DFT results

At the DD-PBE0 on HSE06 geometries level, the complex formed by an oxygen interstitial and an oxygen interstitial in monoclinic zirconium oxide (charge +1, spin 1/2, about C1 symmetry, nucleus: O with 3 Zr at 2.07 to 2.15 Å and 1 O at 2.24 Å, 2.24 Å from the atom with the most spin) shows an isotropic ¹⁷O hyperfine coupling a of -26.1 MHz, an axial ¹⁷O hyperfine coupling b (A∥ = a + 2b) of -26.6 MHz, a quadrupole coupling eQVzz/h of ¹⁷O of -1.51 MHz and a net spin on the atom (in its Voronoi cell) of 0.157 electrons.
According to r²SCAN on HSE06 geometries, interstitial Mo in monoclinic HfO2 in P21/c (charge +1, spin 1/2, about C1 symmetry, nucleus: O with 4 Hf at 2.14 to 2.36 Å, 2.82 Å from the atom with the most spin) (remark: in a test radical the isotropic part was over 25% off the all-electron value) has an isotropic ¹⁷O hyperfine coupling a of -27.9 MHz and an axial ¹⁷O hyperfine coupling b (A∥ = a + 2b) of -6.11 MHz.
At the HSE06 hybrid DFT level, the complex formed by carbon incorporated on the oxygen sublattice and an interstitial copper atom in alpha-quartz silicon dioxide (charge 0, spin 1/2, about C1 symmetry, nucleus: O with 2 Si at 1.61 to 1.63 Å, 2.79 Å from the atom with the most spin) shows an isotropic ¹⁷O hyperfine coupling a of -3.62 MHz, an axial ¹⁷O hyperfine coupling b (A∥ = a + 2b) of -3.23 MHz, a quadrupole coupling eQVzz/h of ¹⁷O of -5.19 MHz, a field-gradient asymmetry η of 0.29, a net spin on the atom (in its Voronoi cell) of 0.018 electrons and a net s spin on the atom (in its PAW sphere) of 0.001 electrons.
At the PBEsol on HSE06 geometries level, nitrogen incorporated on the oxygen sublattice in hexagonal germanium oxide (charge +1, spin 1, about C1 symmetry, nucleus: O with 2 Ge at 1.72 to 1.77 Å, 2.79 Å from the atom with the most spin) (remark: a lower, rearranged state exists) shows an isotropic ¹⁷O hyperfine coupling a of -1.71 MHz, an axial ¹⁷O hyperfine coupling b (A∥ = a + 2b) of -6.08 MHz, a quadrupole coupling eQVzz/h of ¹⁷O of -7.03 MHz and a net spin on the atom (in its Voronoi cell) of 0.073 electrons.
At the PBEsol on HSE06 geometries level, N on O's site next to N on O's site in alpha-Al2O3 in R-3c (charge +1, spin 1/2, about C1 symmetry, nucleus: O with 4 Al at 1.85 to 2.00 Å, 2.68 Å from the atom with the most spin) shows an isotropic ¹⁷O hyperfine coupling a of -7.95 MHz, an axial ¹⁷O hyperfine coupling b (A∥ = a + 2b) of -5.30 MHz, a quadrupole coupling eQVzz/h of ¹⁷O of 2.02 MHz and a net spin on the atom (in its Voronoi cell) of 0.031 electrons.
According to HSE06 hybrid DFT, the complex formed by tin incorporated on the indium sublattice and an indium vacancy defect in monoclinic indium gallium zinc oxide in P2/m (Ga and Zn ordered in rows, charge -1, spin 1/2, on the In site with 6 O at a mean 2.19 Å and the In site with 6 O at a mean 2.19 Å, about C1 symmetry, nucleus: O with 1 Zn at 2.02 Å and 2 In at 2.23 Å, with the most spin) has an isotropic ¹⁷O hyperfine coupling a of -50.4 MHz, an axial ¹⁷O hyperfine coupling b (A∥ = a + 2b) of -133 MHz, a quadrupole coupling eQVzz/h of ¹⁷O of -14.6 MHz, a field-gradient asymmetry η of 0.02, a net spin on the atom (in its Voronoi cell) of 0.926 electrons and a net s spin on the atom (in its PAW sphere) of 0.013 electrons.
At the HSE06 hybrid DFT level, boron incorporated on the magnesium sublattice in rock-salt magnesia (charge 0, spin 1/2, about C3v symmetry, nucleus: O with 6 Mg at 2.04 to 2.13 Å, 4.18 Å from the atom with the most spin, mean of 6 alike) shows an isotropic ¹⁷O hyperfine coupling a of -5.22 MHz, an axial ¹⁷O hyperfine coupling b (A∥ = a + 2b) of -0.33 MHz, a quadrupole coupling eQVzz/h of ¹⁷O of -0.23 MHz, a field-gradient asymmetry η of 0.22, a net spin on the atom (in its Voronoi cell) of 0.003 electrons and a net s spin on the atom (in its PAW sphere) of 0.001 electrons.
According to PBEsol on HSE06 geometries, interstitial N in HfZrO4 in Pc (polar orthorhombic phase, Hf and Zr in alternate (001) planes, charge +2, spin 1/2, about C1 symmetry, nucleus: O with 2 Hf at 2.14 to 2.30 Å, 2 Zr at 2.20 to 2.21 Å and 1 N at 2.36 Å, 2.36 Å from the atom with the most spin) has an isotropic ¹⁷O hyperfine coupling a of -11.1 MHz, an axial ¹⁷O hyperfine coupling b (A∥ = a + 2b) of -6.76 MHz, a quadrupole coupling eQVzz/h of ¹⁷O of -1.23 MHz and a net spin on the atom (in its Voronoi cell) of 0.041 electrons.
According to PBEsol on HSE06 geometries, the complex formed by a carbon interstitial and an interstitial oxygen atom in 4H-carborundum in P6₃mc (4H polytype, charge -1, spin 1/2, about Cs symmetry, nucleus: O with 1 C at 1.42 Å and 3 Si at 1.93 to 1.94 Å, part of the defect, 2.22 Å from the atom with the most spin) has an isotropic ¹⁷O hyperfine coupling a of 1.65 MHz, an axial ¹⁷O hyperfine coupling b (A∥ = a + 2b) of -1.59 MHz, a quadrupole coupling eQVzz/h of ¹⁷O of -7.92 MHz and a net spin on the atom (in its Voronoi cell) of 0.008 electrons.
According to HSE06 hybrid DFT, C on O's site next to a vacancy of O in bixbyite In2O3 in Ia-3 (charge +1, spin 1/2, about C1 symmetry, nucleus: O with 4 In at 2.16 to 2.21 Å, 2.93 Å from the atom with the most spin) (remark: this charge is never the stable one) has an isotropic ¹⁷O hyperfine coupling a of -24.6 MHz, an axial ¹⁷O hyperfine coupling b (A∥ = a + 2b) of -7.13 MHz, a quadrupole coupling eQVzz/h of ¹⁷O of 1.11 MHz, a field-gradient asymmetry η of 0.32, a net spin on the atom (in its Voronoi cell) of 0.045 electrons and a net s spin on the atom (in its PAW sphere) of 0.003 electrons.
At the DD-PBE0 on HSE06 geometries level, the complex formed by an interstitial hydrogen atom and an interstitial oxygen atom in c-elemental silicon (charge 0, spin 1/2, about Cs symmetry, nucleus: O with 2 Si at 1.62 to 1.65 Å, part of the defect, 2.99 Å from the atom with the most spin) (remark: this charge is never the stable one; probably depends on the cell's size) shows an isotropic ¹⁷O hyperfine coupling a of -8.14 MHz, an axial ¹⁷O hyperfine coupling b (A∥ = a + 2b) of -0.10 MHz, a quadrupole coupling eQVzz/h of ¹⁷O of -4.52 MHz and a net spin on the atom (in its Voronoi cell) of 0.013 electrons.
At the r²SCAN on HSE06 geometries level, a silicon-on-hafnium antisite defect in tetragonal hafnium orthosilicate in I4₁/amd (charge +2, spin 1, about C1 symmetry, nucleus: O with 1 Si at 1.72 Å and 1 Hf at 2.38 Å, with the most spin) (remark: a lower, rearranged state exists; in a test radical the isotropic part was over 25% off the all-electron value) shows an isotropic ¹⁷O hyperfine coupling a of -44.4 MHz and an axial ¹⁷O hyperfine coupling b (A∥ = a + 2b) of -57.5 MHz.
At the PBEsol on HSE06 geometries level, a silicon vacancy defect in orthorhombic disilicon dinitride oxide in Cmc2₁ (charge -1, spin 1/2, about C1 symmetry, nucleus: O with 2 Si at 1.63 Å, 2.59 Å from the atom with the most spin) (remark: this charge is never the stable one) shows an isotropic ¹⁷O hyperfine coupling a of -4.96 MHz, an axial ¹⁷O hyperfine coupling b (A∥ = a + 2b) of -9.87 MHz, a quadrupole coupling eQVzz/h of ¹⁷O of -4.84 MHz and a net spin on the atom (in its Voronoi cell) of 0.057 electrons.
According to PBEsol on HSE06 geometries, a gallium interstitial in beta-gallia in C2/m (charge +2, spin 1/2, about Cs symmetry, nucleus: O with 4 Ga at 1.90 to 2.12 Å, 1.9 Å from the atom with the most spin, mean of 2 alike) (remark: this charge is never the stable one) has an isotropic ¹⁷O hyperfine coupling a of -73.4 MHz, an axial ¹⁷O hyperfine coupling b (A∥ = a + 2b) of -8.12 MHz, a quadrupole coupling eQVzz/h of ¹⁷O of 1.96 MHz and a net spin on the atom (in its Voronoi cell) of 0.059 electrons.
According to HSE06 hybrid DFT, the complex formed by nitrogen incorporated on the oxygen sublattice and an oxygen vacancy defect in cassiterite (stannic oxide) (charge +2, spin 1/2, about C2v symmetry, nucleus: O with 3 Sn at 2.02 to 2.09 Å, 4.05 Å from the atom with the most spin, mean of 2 alike) has an isotropic ¹⁷O hyperfine coupling a of -0.57 MHz, an axial ¹⁷O hyperfine coupling b (A∥ = a + 2b) of 0.16 MHz, a quadrupole coupling eQVzz/h of ¹⁷O of 7.14 MHz, a field-gradient asymmetry η of 0.21, a net spin on the atom (in its Voronoi cell) of 0.001 electrons and a net p spin on the atom (in its PAW sphere) of 0.001 electrons.
According to HSE06 hybrid DFT, aluminum incorporated on the titanium sublattice in anatase titania (charge +1, spin 1, about Cs symmetry, nucleus: O with 3 Ti at 1.92 to 2.00 Å, 2.78 Å from the atom with the most spin, mean of 2 alike) (remark: a lower, rearranged state exists) has an isotropic ¹⁷O hyperfine coupling a of -3.41 MHz, an axial ¹⁷O hyperfine coupling b (A∥ = a + 2b) of -2.75 MHz, a quadrupole coupling eQVzz/h of ¹⁷O of -1.19 MHz, a field-gradient asymmetry η of 0.77, a net spin on the atom (in its Voronoi cell) of 0.030 electrons and a net s spin on the atom (in its PAW sphere) of 0.001 electrons.
According to HSE06 hybrid DFT, an interstitial nitrogen atom in wurtzite zinc(II) oxide in P6₃mc (charge +1, spin 1, about Cs symmetry, nucleus: O with 1 N at 1.25 Å and 2 Zn at 2.11 to 2.13 Å, 1.25 Å from the atom with the most spin) has an isotropic ¹⁷O hyperfine coupling a of -27.4 MHz, an axial ¹⁷O hyperfine coupling b (A∥ = a + 2b) of 27.0 MHz, a quadrupole coupling eQVzz/h of ¹⁷O of -6.89 MHz, a field-gradient asymmetry η of 0.16, a net spin on the atom (in its Voronoi cell) of 0.574 electrons and a net s spin on the atom (in its PAW sphere) of 0.009 electrons.